SrIrNiZn, (11-20)-oriented film, about 8 Å thick, with Pt for the outermost Ir by DFT (PBEsol) => average distance from each atom to its closest neighbor 2.536 Å, separation of the outermost nuclei along the surface normal 6.479 Å, substituent–host NN distance in the slab 2.428 Å
(100) Rb4GaI5 surface [I4], 11.2 Å film by hybrid DFT (HSE06) => average distance from each atom to its closest neighbor 3.410 Å, vertical distance between the film's topmost and bottommost nuclei 10.53 Å, minimum nearest-neighbour distance 2.977 Å
(010) Y2RhSi2 surface [C2/m], 8.3 Å film by DFT (r2SCAN) => average distance from each atom to its closest neighbor 2.584 Å, vertical distance between the film's topmost and bottommost nuclei 6.508 Å, minimum nearest-neighbour distance 2.298 Å
(11-20) SrZn2F6 surface [P-31m], 10.6 Å film by hybrid DFT (HSE06) => average distance from each atom to its closest neighbor 2.040 Å, vertical distance between the film's topmost and bottommost nuclei 9.817 Å, minimum nearest-neighbour distance 1.910 Å
(11-20) Ti3CoS6 surface [R-3], 5.7 Å film by DFT (r2SCAN) => average distance from each atom to its closest neighbor 2.286 Å, vertical distance between the film's topmost and bottommost nuclei 5.515 Å, minimum nearest-neighbour distance 2.237 Å
MnFe4Ni5 [P4/m], (101) surface, 8.9 Å film by DFT (r2SCAN) => average distance from each atom to its closest neighbor 2.405 Å, vertical distance between the film's topmost and bottommost nuclei 8.063 Å, minimum nearest-neighbour distance 2.301 Å
(001) BaNiSn surface [P213], 13.7 Å film by DFT (r2SCAN) => average distance from each atom to its closest neighbor 2.634 Å, vertical distance between the film's topmost and bottommost nuclei 12.01 Å, minimum nearest-neighbour distance 2.416 Å
VSe2 [Cmce], 2D sheet, 1 layer by rVV10 => average distance from each atom to its closest neighbor 2.527 Å, separation of the outermost nuclei along the surface normal 3.222 Å, a 3.372 Å